DFT-LDA run on ordered Sn0.5Ge0.5O2 (Cmmm) finished: harmonic mean of the directional hole effective masses = 1.330 m_e